Simulation summary

At the WC level, V2AlC [R-3m] shows a density of states within about 0.2 eV of the Fermi energy of 0.827 states/eV per atom and a Fermi velocity averaged over the Fermi surface of 2.476 10⁵ m/s.
According to r2SCAN meta-GGA, AgAuSc₂ [Fm3̄m] has a density of states within about 0.2 eV of the Fermi energy of 0.666 states/eV per atom, a Fermi velocity averaged over the Fermi surface of 4.779 10⁵ m/s, an intraband plasma frequency ω_p (isotropic average) of 4.782 eV and a ⟨ρλ⟩ (orientational average) of 11.50 10⁻¹⁶ Ω m².
At the DFT (PBEsol) level, HgNi [Pm3̄m] (-2.25% biaxial strain parallel to (001), zero out-of-plane strain) shows a density of states within about 0.2 eV of the Fermi energy of 0.575 states/eV per atom, a Fermi velocity averaged over the Fermi surface of 5.740 10⁵ m/s, an energy relative to the unstrained structure of 15.18 meV atom⁻¹ and a mean in-plane stress (negative in compression) of -7.912 GPa.
According to DFT-LDA, Zr2S2SeTe [P3m1] (+1.5% biaxial strain in the (0001) plane, other dimensions held) has a density of states within about 0.2 eV of the Fermi energy of 0.259 states/eV per atom, an energy relative to the unstrained structure of 4.668 meV atom⁻¹ and a mean in-plane stress (negative in compression) of 2.075 GPa.
At the optB88-vdW level, CNbRuTi [P6̄m2] shows a density of states within about 0.2 eV of the Fermi energy of 0.630 states/eV per atom.
According to r2SCAN meta-GGA, MgSnTe₂ [R3̄m] (at a pressure of 0.5 GPa) has a density of states within about 0.2 eV of the Fermi energy of 0.016 states/eV per atom.
At the HSE06 hybrid DFT level, NiSi₄Ti [R3̄m] ([112̄0] axis strained uniaxially by -0.75%) shows a density of states within about 0.2 eV of the Fermi energy of 0.262 states/eV per atom, an energy relative to the unstrained structure of 0.382 meV atom⁻¹ and an applied uniaxial stress (σ > 0 for tension) of -1.169 GPa.
According to HSE12s, AgAu₂BaCa [I4̄m2] has a density of states within about 0.2 eV of the Fermi energy of 0.379 states/eV per atom.
At the r2SCAN meta-GGA level, BaZn2GeAl [I4mm] (on the lattice of BaZn2GeSi) shows a density of states within about 0.2 eV of the Fermi energy of 0.341 states/eV per atom.
At the DFT-LDA level, Cu₃S₄Ti [P4̄3m] (remark: doubtful: the average over energy may be far from the value at the Fermi level itself, and can even change the other way) shows a density of states within about 0.2 eV of the Fermi energy of 0.922 states/eV per atom.
At the DFT-LDA level, Al₃Nb [P4/mmm] shows a density of states within about 0.2 eV of the Fermi energy of 0.429 states/eV per atom and a Fermi velocity averaged over the Fermi surface of 5.940 10⁵ m/s.
At the r2SCAN meta-GGA level, Ge₂NiPd₂Ru [P4̄m2] (+1.5% [001] uniaxial strain, lateral dimensions fixed) shows a density of states within about 0.2 eV of the Fermi energy of 0.747 states/eV per atom, an energy relative to the unstrained structure of 2.883 meV atom⁻¹ and an applied uniaxial stress (σ > 0 for tension) of 4.080 GPa.
At the HISS+SOC level, AgCu₂Ru₃ [P4/mmm] shows a density of states within about 0.2 eV of the Fermi energy of 0.776 states/eV per atom.
According to TM, AuCuHf [P4/nmm] has a density of states within about 0.2 eV of the Fermi energy of 0.461 states/eV per atom.
According to mBEEF, δ′-NNb [P6₃/mmc] has a density of states within about 0.2 eV of the Fermi energy of 0.187 states/eV per atom and a Fermi velocity averaged over the Fermi surface of 4.651 10⁵ m/s.
According to DFT (PBEsol), Cd₄MgO₅ [I4/m] ((100) plane strained biaxially by +2%) has a density of states within about 0.2 eV of the Fermi energy of 0.114 states/eV per atom, an energy relative to the unstrained structure of 5.990 meV atom⁻¹ and a mean in-plane stress (negative in compression) of 3.756 GPa.
According to r2SCAN+rVV10, LaPdSi [I4₁md] has a density of states within about 0.2 eV of the Fermi energy of 0.565 states/eV per atom.
At the r2SCAN+SOC level, Al₃ZnZr₂ [R3̄m] shows a density of states within about 0.2 eV of the Fermi energy of 0.454 states/eV per atom.
At the r2SCAN meta-GGA level, CaAu2GaGe [I4mm] shows a density of states within about 0.2 eV of the Fermi energy of 0.371 states/eV per atom, an intraband plasma frequency ω_p (isotropic average) of 5.734 eV, an unscreened plasma energy in the basal plane of 5.447 eV, an ω_p ∥ c of 6.267 eV, a ⟨ρλ⟩ (orientational average) of 13.39 10⁻¹⁶ Ω m² and a basal-plane ρλ of 13.85 10⁻¹⁶ Ω m².
At the HSE06 hybrid DFT level, MoP [Cmcm] shows a density of states within about 0.2 eV of the Fermi energy of 0.450 states/eV per atom and a Fermi velocity averaged over the Fermi surface of 6.416 10⁵ m/s.
At the LAK level, C₄Mo₂TaW [Pmm2] shows a density of states within about 0.2 eV of the Fermi energy of 0.372 states/eV per atom.
At the r2SCAN meta-GGA level, SiTa₂ [I4/mcm] ((110) plane strained biaxially by -1.2%) shows a density of states within about 0.2 eV of the Fermi energy of 0.488 states/eV per atom, an energy relative to the unstrained structure of 6.562 meV atom⁻¹ and a mean in-plane stress (negative in compression) of -5.593 GPa.
At the r2SCAN+rVV10 level, Na2RuCl6 [R-3] (on the lattice of Na2RuBr6) (remark: doubtful: the run may have ended in a false, metastable or unconverged electronic or spin state) shows a density of states within about 0.2 eV of the Fermi energy of 0.574 states/eV per atom and a spin polarisation in the vicinity of the Fermi level of -100 %.
According to TPSS, NiAlPSe [R3m] has a density of states within about 0.2 eV of the Fermi energy of 0.826 states/eV per atom and a Fermi velocity averaged over the Fermi surface of 3.845 10⁵ m/s.
At the HSE03+SOC level, SSnTe [P6₃mc] ([11̄00] axis strained uniaxially by +1%) shows a density of states within about 0.2 eV of the Fermi energy of 0.159 states/eV per atom.
According to HSE06 hybrid DFT, La2Ru4ZnSn3 [P-4m2] (on the lattice of La2Ru4ZnGe3) has a density of states within about 0.2 eV of the Fermi energy of 0.299 states/eV per atom.
According to DFT-LDA, AlIn₃Te₄ [Pm3̄m] (remark: doubtful) has a density of states within about 0.2 eV of the Fermi energy of 0.360 states/eV per atom.
At the r2SCAN meta-GGA level, GaNi₄Sc [Cmmm] shows a density of states within about 0.2 eV of the Fermi energy of 0.585 states/eV per atom.
At the r2SCAN meta-GGA level, Heusler InPd₂Sc [Fm3̄m] shows a density of states within about 0.2 eV of the Fermi energy of 0.469 states/eV per atom and a Fermi velocity averaged over the Fermi surface of 6.788 10⁵ m/s.
According to HSE06 hybrid DFT, CdIrSr₂ [Cm] ((001) plane strained biaxially by +2.25%) has a density of states within about 0.2 eV of the Fermi energy of 0.613 states/eV per atom, a Fermi velocity averaged over the Fermi surface of 4.471 10⁵ m/s, an energy relative to the unstrained structure of 10.95 meV atom⁻¹ and a mean in-plane stress (negative in compression) of 2.203 GPa.
At the optB88-vdW level, CoAuBi3 [P21/m] (+2% biaxial strain in the (001) plane, other dimensions held) shows a density of states within about 0.2 eV of the Fermi energy of 0.635 states/eV per atom.
According to r2SCAN meta-GGA, GeSn [P3̄m1] ((0001) plane strained biaxially by +0.8%) has a density of states within about 0.2 eV of the Fermi energy of 0.179 states/eV per atom, a Fermi velocity averaged over the Fermi surface of 4.291 10⁵ m/s, an energy relative to the unstrained structure of 1.037 meV atom⁻¹ and a mean in-plane stress (negative in compression) of 0.803 GPa.